First-principles data

Crystal & Space group & Theory & Result & experiment \\
\hline
Sc4 Si3 & C2/c, no. 15 & r2SCAN & density 3.28 g/cm^3; decomposition energy (negative if stable) 34 meV atom⁻¹; cohesive energy 5.10 eV atom⁻¹; total density of states (TDOS) at E_F 0.80 per eV per atom & - \\
chalcopyrite ZnGeAs2 & I-42d & r2SCAN+rVV10 & density 5.37 g/cm^3; decomposition energy (negative if stable) -65 meV atom⁻¹; cohesive energy 3.18 eV atom⁻¹ & density 5.32 g/cm³ (chalcopyrite) \\